Computed values

Formula & Space group & System & Theory & Remark & Result \\
\hline
GaAs & F-43m & Mg on Ga's site at the coherent twin boundary on (111), a rotation twin, charge -1 & r2SCAN (VASP) & - & Bader charge of Mg at the site nearest the fault plane 1.5 e; distance from Mg on the site closest to the fault plane to its nearest As neighbor 2.538 Å; distance of the Mg atom from its nominal position when occupying the site nearest the fault plane 0.02 Å; Q_Bader(Mg), far from the fault 1.5 e; distance from Mg to its nearest As neighbor in the bulk-like region far from the fault 2.534 Å; off-site shift Δr(Mg) at a site remote from the fault 0.00 Å \\
aqueous-phase [HfCl3(OH)2(H2O)]− & - & octahedral, S = 0 & B3LYP-D4/C-PCM with no outer waters & - & r(O–H) for the most positive H 0.972 Å; ZPE correction 133.2 kJ/mol; coordination number of the Hf center 6 \\
monoclinic ZrO2 & #14 & S on the O site (SO), oxygen site having 3 zirconium neighbours, mean distance 2.09 Å, excess of spin-up over spin-down worth 0 μB at charge +6 and 1 μB at charge +5, charge +5 relaxed to a metastable form & HISS & it has rearranged away from the named sites; one charge is never the lowest (negative U); an unsure charge correction; such barriers missed their lab check, and real ones can be far lower & Eb (Marcus), electron capture, q = +6 0.05 eV \\
OH-terminated SiO2(101) (α-cristobalite, single silanols, 4.9 OH nm⁻²) & - & etch step (*O)2SiF2 + COF2(g) → (*O)SiF3 + *OCOF (COF2 breaking the Si-O back bond; once the site has reacted with 1 HF), A_cell = 1.63 nm² & rev-vdW-DF2//r2SCAN+rVV10 & r2SCAN+rVV10 missed its lab check on barriers & activation energy from the adsorbed state 1.85 eV; energy of the transition state with respect to the infinitely separated reactants 1.49 eV; Ea (reverse) 1.62 eV \\
product complex (PC) for the ligand exchange AlH(CH3)2(g) + AlCl3(g) → AlH(CH3)Cl(g) + Al(CH3)Cl2(g) & - & spin multiplicity 1 & ωB97M-V//ωB97X-D3(BJ) & not checked against measurements & enthalpy relative to the separated reactants at 298 K -155.4 kJ/mol \\
adsorbed RhCl(CO)2 on Rh(111) with preadsorbed Si at 9.9 atoms/nm² & - & slab cell with a surface area of 1.01 nm² & rev-vdW-DF2 & a pose with a barely broken bond is lower; an adsorbed state may be short-lived; it may split as it lands & minimum bond length from adsorbed-species rhodium to surface silicon 2.33 Å; shortest bond from adsorbate Rh to surface Rh 2.89 Å; minimum bond length from adsorbed-species carbon to surface silicon 1.91 Å; minimum bond length from adsorbed-species carbon to surface rhodium 2.08 Å; minimum bond length from adsorbed-species oxygen to surface silicon 1.70 Å; minimum bond length from adsorbed-species chlorine to surface silicon 2.14 Å \\
gas-phase dissociative ionization e⁻ + In(OiPr)2 → In(OiPr)⁺ + OiPr + 2 e⁻ & - & - & r2SCAN-D4//ωB97X-D3(BJ) & not checked against measurements & thermochemical threshold at 0 K 9.46 eV \\
BPSG with an atomic ratio B:P:Si = 3:2:14 (modeled as Si28B6P4O75) & - & one CO molecule, min.-energy site, 1 cell, d(center–nearest atom) = 3.05 Å in pristine glass, min. contact d(C···B) = 2.91 Å & r2SCAN+rVV10 & not checked against measurements; the glass is a bond-switching model & ΔE_sol (free gas → dissolved state, negative if exothermic) -0.31 eV; ZPE term in the dissolution energy 0.03 eV \\
aqueous-phase [Ga(C2H8N2)(H2O)4]3+ & - & octahedral, singlet, ligand bound by 2 amine N; ligand, in any protonation state: ethylenediamine & B3LYP-D4/C-PCM with no outer waters & - & r(O–H) for the most positive H 0.974 Å; ZPE correction 572.6 kJ/mol; coordination number of the Ga center 6 \\
bond scission NH3(a) → NH2(a) + H(a) on Mo(110) with an ethylbenzene adlayer of 1.1 molecules/nm² & - & 1.75 nm² cell, PhEt: ethylbenzene & r2SCAN+rVV10//rev-vdW-DF2 & the same calculation in rev-vdW-DF2 missed its lab check on clean surfaces' barriers; any barrier to entering the layer is left out & ETS relative to the gas-phase reactant -0.33 eV \\
H-covered diamond(111) & - & reaction H* + H* → H2(g) (recombinative desorption) at two neighbouring top atoms (C-H and C-H), 0.88 nm² cell & rev-vdW-DF2//r2SCAN+rVV10 & not checked against measurements; a structure isn't fully relaxed & reaction energy (to the adsorbed products, before desorption) 4.18 eV; energy of desorption of the volatile reaction product 0.06 eV \\
β-Si3N4 (0001) with surface densities of 6.0 nm⁻² for NH2 and 6.0 nm⁻² for NH & - & N atom (in C6H18N3Ti; bonded to 2 C and Ti; one of 3 alike) of the adsorbed product of the step N-H* + Ti(NMe2)4 → N-Ti(NMe2)3* + HNMe2, surface concentration Γ = 0.67 nm⁻² & PBEsol ΔSCF on r2SCAN+rVV10 geometries & not checked against measurements; the product may have lower forms & N 1s binding energy minus that of N bonded to 2 C and Ti in gas-phase Ti(NMe2)4 -0.79 eV \\
gas-phase ion-pair formation e⁻ + GaCl2(SMe) → GaCl2⁻ + SMe⁺ + e⁻ & - & - & r2SCAN-D4//ωB97X-D3(BJ) & not checked against measurements & thermochemical threshold at 0 K 9.29 eV \\
bare (111)-oriented iridium surface & - & Si atom (in Cl2Si; bonded to 2 Cl, and to 3 Ir of the surface) of reacted SiHCl3 (split into Cl2Si (on Ir), H (on Ir) and Cl (on Ir)), surface concentration Γ = 0.98 nm⁻² & r2SCAN on r2SCAN+rVV10 geometries & other products may be lower & net Bader charge of the silicon atom in the ground state 2.25 e; q_Bader(Si) with the core hole (hole charge included) 1.10 e; ΔN_Bader of the adsorbate (core-hole state minus ground state, overestimates charge transfer) 1.72 \\
amorphous indium gallium zinc oxide with an atomic ratio of In:Ga:Zn = 10:1:1 & - & mean spectrum of 8 random O atoms, no defects, quench #3, broadening = 1 eV, energy calibrated to expt. ZnO peak & r2SCAN with a full core hole & not checked against measurements; a learned potential made the glass & O K-edge σ_abs at peak 1 of 3 0.80 Mb; O K-edge XANES peak height (absolute cross section, 2nd of 3 peaks) 0.83 Mb; photoabsorption cross-section σ at the 3rd of 3 O K-edge peaks 0.69 Mb \\
oxidative addition RhCl(CO)2(g) + N2H4(g) → Rh(NH2)2Cl(CO)2(g) & - & - & PBE0-D3(BJ)//ωB97X-D3(BJ) & the same calculation in ωB97M-V missed its lab check on transition metals' reaction enthalpies & ΔH of reaction at 298 K -26.8 kJ/mol \\
amorphous Al2O3 with one added Na atom & - & defect charge +1, EF at mid-gap, mean over cells (lowest-energy site in each) & r2SCAN & not checked against measurements; a learned potential made the glass & heat of solution relative to bulk Na -1.55 eV; solution energy relative to a free sodium atom -2.63 eV \\
gaseous ScOF⁺ & - & doublet, cation of: fluorooxoscandium & ωB97X-D3(BJ) & - & interatomic distance d(Sc-O) 1.852 Å; interatomic distance d(Sc-F) 1.761 Å; bond angle ∠(F–Sc–O) 112 ° \\
[TiO(H2PO4)(H2O)4]⁺(aq) & - & distorted octahedral, singlet, ligand bound by 1 phosphoryl O, protonated at phosphoryl O ×2; ligand, in any protonation state: phosphate & B3LYP-D4/C-PCM with no outer waters & - & highest vibrational wavenumber in the harmonic approximation 3828 1/cm \\
low-density a-InGaZnO4 (ρ = 5.24 g/cm³) & - & Ga atom (neighbours O at 1.81, 1.82, 1.87 and 1.92 Å; nearest metal Zn at 2.88 Å; 4.72 Å from the defect) at an O vacancy (charge +1; the missing O was bonded to 1 In, 1 Ga and 1 Zn; nearest metals In at 2.3 Å, Zn at 2.6 Å, Zn at 2.8 Å, Ga at 2.9 Å and In at 3.1 Å) & r2SCAN & not checked against measurements; a learned potential made the glass; it may ionize in a larger cell; this method's Ga and In couplings were 30 to 70% too small in two measured radicals; the isotropic part lacks core polarization; this form is never the stable one in HSE06 & isotropic hyperfine coupling a_iso of gallium-69 92.1 MHz; ⁶⁹Ga principal hyperfine coupling (smallest in magnitude) 88.9 MHz; ⁶⁹Ga HFC tensor principal value of intermediate magnitude 89.3 MHz; ⁶⁹Ga HFC tensor principal value of greatest magnitude 98.2 MHz \\
atomic F on Co(0001)-(1×1)-H (H in fcc hollows) & - & at an adsorbate coverage of 1.19 per square nanometre & vdW-DF2 & not checked against measurements; at best metastable, as a reacted form is lower in r2SCAN+rVV10 & electronic adsorption energy ΔE_ads, exothermic negative -2.97 eV; adsorption energy using one-half the total energy of free F2 as the zero -2.05 eV \\
Ti bulk diffusion in W (bcc) & - & - & RPBE & the same calculation in r2SCAN missed its lab check & relative stability of substitutional Ti (energy above the lowest-energy Ti state there) 0.00 eV; relative energy of the substitutional Ti–vacancy pair on W sites, referenced to the most stable Ti state there 3.23 eV \\
single Ir atom on freestanding 1H-MoS2 monolayer with two adjacent S column vacancies (four S atoms missing) & - & - & r2SCAN+rVV10 & not checked against measurements; a trap on the path costs more to leave; assumes that the spin changes freely; leaving the opening costs more & cross-layer diffusion barrier starting at the landing site 0.61 eV \\
ZnO in the B4 (wurtzite) structure & - & (0001) thin film under +1% epitaxial strain, equal biaxial, single domain & r2SCAN+rVV10 & not checked against measurements; may be wrong, to judge by measurements & clamped-film piezoelectric coefficient d33,f along the film normal 7.26 pm/V \\
bare Cu(111) & - & reaction RuO4 → RuO4* (between the inhibitors) at a full inhibitor layer of 1-hexyne (bound by BuCCH → C6H9* + ½ H2; 6.1 per nm²), 1.48 nm² cell, gas at 10 Pa & transition-state theory on rev-vdW-DF2//r2SCAN+rVV10 & not checked against measurements; each molecule is taken to wait as the bound ion; from a constrained structure, not a true saddle; the adsorbed precursor is ionized, so this holds only at about one per cell; the inhibitors move aside, over an unknown barrier; the top may be a constrained point on the way into the layer; with estimated vibrations & log10 of the rate constant from the adsorbed state in s⁻¹ at 250 °C -2.4 \\
an extra Ir atom in amorphous Al2O3 & - & charge -1, Fermi level at mid-gap, mean over cells' lowest sites & r2SCAN+rVV10 on r2SCAN geometries & not checked against measurements; a learned potential made the glass & heat of solution relative to bulk Ir 4.67 eV; solution energy relative to a free iridium atom -2.90 eV \\
3-atom Ti cluster on bare TiN(111), ending in Ti & - & energetically preferred flat adsorption geometry & PBEsol & includes a change of the slab's own moment; the slab's magnetism may be an artefact & shortest Ti-Ti bond length in the cluster 2.69 Å; d_min(Ti_surf) 2.59 Å; total Hirshfeld spin moment of the cluster 2.1 μ_B; cluster adhesion energy referenced to the unrelaxed gas-phase cluster in its supported shape (positive means bound) 10.76 eV \\
Si-site Sb at the coincidence heterointerface of CoSi2(111) (Si termination) with Si3N4(0001) (β phase) & - & solute at an Si site, 0.7 Å from the interface plane, 0.49 nm² of interface per solute atom, matching 4:1 surface unit cells, rotated 0°, Si3N4 at -1.2% and -1.2% strain & r2SCAN & not checked against measurements; an idealized interface, with no sites tried inside the Si3N4 & segregation energy relative to a substitutional site in bulk CoSi2 (negative = favorable segregation) 0.03 eV \\
RuAl & #221 & stretched equally in all directions within (110), thickness unconstrained & r2SCAN & - & biaxial modulus in the linear elastic regime 425 GPa \\
Si0.5Ge0.5(100)-(2×1), with one H on each dimer atom, then modified (added HF: 1.6 per nm²) & - & recoil ejection of SiF2 from the surface, kick along the outward normal to the group SiF2 as a whole, which has 1 Si-Si and 1 Si-Ge bonds to the surface and whose Si lies 1.45 Å below the highest atom, 1.22 nm² cell at 0 K, one trajectory after a recoil of 4.909 eV & r2SCAN molecular dynamics & - & maximum slab-atom displacement d_max as the SiF2 clears the surface 0.80 Å \\
single Si adatom on bare Si(100), with buckled dimers (p(2×2)) & - & - & HSE06+D3(BJ)//r2SCAN+rVV10 & not checked against measurements; D3's coefficients switch near this geometry & adsorption energy relative to the free atom (negative = bound) -4.188 eV \\
reaction HF + SiH(OH)(GeH3)2 → SiHF(OH)(GeH3) + GeH4 in aqueous solution & - & 1 M in pure H2O, no dissociation, no explicit solvent waters & r2SCAN-D4/SMD//B3LYP-D4 & checked against only a few measurements; the continuum hydrates HF too weakly & Gibbs free energy of reaction at 25 °C -126.0 kJ/mol \\